First-principles data

Q: What does r2SCAN-D4//ωB97X-D3(BJ) give for an intermediate of the gas-phase ligand exchange MoCl4 + BH3 → MoHCl3 + BH2Cl (triplet, with both the old and the new bonds) (remark: not checked against measurements)?
A: The enthalpy change from the free reactants at 298 K is -75.3 kJ mol⁻¹.

Task: estimate the ωB97M-V//ωB97X-D3(BJ) result for the reactant complex (RC) for HF + Si(OCH3)(OSiH3)3 → Si(OH)(OSiH3)3 + CH3F in the gas phase (singlet; second reactant: a molecular model of a methoxy group; surface modeled: silica) (remark: not checked against measurements).
Answer: enthalpy change from the free reactants at 298 K -33.7 kJ mol⁻¹

Q: What does PW6B95-D3(BJ)//ωB97X-D3(BJ) give for the product complex for the gas-phase abstraction reaction TaI5 + H → TaI4 + HI (doublet) (remark: not checked against measurements; strong spin-orbit coupling is left out)?
A: The enthalpy change from the free reactants at 298 K is -118.3 kJ mol⁻¹.

Task: estimate the PBE0-D3(BJ)//ωB97X-D3(BJ) result for the reactant-side complex on the gas-phase potential energy surface for MoO2Br2 + SiH(NH2)3 → MoH(O)(OSi(NH2)3)Br2 (singlet; second reactant: a molecular model of a hydride on nitride; surface modeled: silicon nitride) (remark: not checked against measurements).
Answer: enthalpy change from the free reactants at 298 K -67.5 kJ mol⁻¹

Q: What does r2SCAN-D4//ωB97X-D3(BJ) give for an intermediate of the gas-phase ligand exchange TaI5 + AlH3 → TaHI4 + AlH2I (singlet, with both the old and the new bonds) (remark: not checked against measurements)?
A: The enthalpy change from the free reactants at 298 K is -129.5 kJ mol⁻¹.

Task: estimate the PW6B95-D3(BJ)//ωB97X-D3(BJ) result for the AlCl3···SiH3N(CH3)2 reactant complex on the gas-phase ligand-exchange pathway to Al(N(CH3)2)Cl2 + SiH3Cl (singlet) (remark: not checked against measurements).
Answer: enthalpy change from the free reactants at 298 K -154.5 kJ mol⁻¹

Task: estimate the PW6B95-D3(BJ)//ωB97X-D3(BJ) (ωB97X-V for some structures) result for an intermediate of the gas-phase oxidative addition Ni(CO)3 + H2 → NiH2(CO)3 (singlet, with both the old and the new bonds) (remark: not checked against measurements).
Answer: enthalpy change from the free reactants at 298 K -11.3 kJ mol⁻¹

Q: What does PW6B95-D3(BJ)//ωB97X-D3(BJ) (ωB97X-V for some structures) give for the reactant complex of the gas-phase silylation Ni(tmeda)Cl2 + Si2H6 → Ni(tmeda)(SiH3)Cl + SiH3Cl (triplet; tmeda: tetramethylethylenediamine) (remark: not checked against measurements)?
A: The enthalpy change from the free reactants at 298 K is -31.2 kJ mol⁻¹.

Q: What does PW6B95-D3(BJ)//ωB97X-D3(BJ) give for the reactant complex (RC) for HfCl4 + SiH3OH → Hf(OSiH3)Cl3 + HCl in the gas phase (singlet; second reactant: a molecular model of a lone silanol, in its smallest model; surface modeled: silica) (remark: not checked against measurements)?
A: The enthalpy change from the free reactants at 298 K is -65.5 kJ mol⁻¹.

Q: What does ωB97M-V//ωB97X-D3(BJ) give for an intermediate formed when RhCl(CO)2 undergoes gas-phase ligand exchange with SiH2Cl2 to yield RhH(CO)2 and SiHCl3 (singlet, whose only reacting bonds are the old Rh-Cl and the new Rh-H) (remark: not checked against measurements)?
A: The enthalpy change from the free reactants at 298 K is -96.6 kJ mol⁻¹.

Task: estimate the PBE0-D3(BJ)//ωB97X-D3(BJ) result for the reactant complex of the gas-phase ligand exchange Ru(EtCp)(dmpd) + Al(CH3)3 → Ru(dmpd)(CH3) + Al(EtCp)(CH3)2 (singlet; dmpd: 2,4-dimethylpentadienyl) (remark: not checked against measurements).
Answer: enthalpy change from the free reactants at 298 K -50.3 kJ mol⁻¹

Q: What does r2SCAN-D4//ωB97X-D3(BJ) give for the reactant complex of the gas-phase protolysis Ti(N(CH3)2)4 + HCOOH → Ti(N(CH3)2)3(HCOO) + HN(CH3)2 (singlet) (remark: not checked against measurements)?
A: The enthalpy change from the free reactants at 298 K is -53.5 kJ mol⁻¹.

Q: What does ωB97M-V//ωB97X-D3(BJ) give for the encounter complex for gas-phase conversion of NbI5 and AlH(CH3)2 into NbHI4 and Al(CH3)2I by ligand exchange (singlet) (remark: not checked against measurements)?
A: The enthalpy change from the free reactants at 298 K is -32.9 kJ mol⁻¹.

Task: estimate the PW6B95-D3(BJ)//ωB97X-D3(BJ) result for a reaction intermediate for the protolytic cleavage RhCl(PF3)2 + N2H4 → Rh(NH2NH)(PF3)2 + HCl (gas phase) (singlet, whose only reacting bonds are the old H-N and the new Rh-N) (remark: not checked against measurements).
Answer: enthalpy change from the free reactants at 298 K -51.8 kJ mol⁻¹

Task: estimate the r2SCAN-D4//ωB97X-D3(BJ) result for the product complex of the gas-phase protolysis Mo(CH2CHCH2)Cp(CO)2 + CH3OH → Mo(CH2CHCH2)(CH3O)(CO)2 + CpH (singlet) (remark: not checked against measurements).
Answer: enthalpy change from the free reactants at 298 K 110.3 kJ mol⁻¹

Task: estimate the PBE0-D3(BJ)//ωB97X-D3(BJ) result for the product complex of the gas-phase reaction Si(CH3)3(N(CH3)2) + Si(OCH3)(OSiH3)3 → Si(CH3)3(OCH3) + Si(OSiH3)3(N(CH3)2) (singlet; second reactant: a molecular model of a methoxy group; surface modeled: silica) (remark: not checked against measurements).
Answer: enthalpy change from the free reactants at 298 K -33.5 kJ mol⁻¹